DFT results

## NaPb2CoO6 (P63/mcm)
DFT-r2SCAN results
ρ: 6.52 g/cm3
ΔE vs. competing phases: 34 meV/atom
atomization energy per atom: 4.05 eV/atom

## CsNi(CN)$_2$Cl (I4/mmm)
DFT-r2SCAN results
ρ: 3.33 g/cm3
ΔE vs. competing phases: 149 meV/atom
atomization energy per atom: 4.99 eV/atom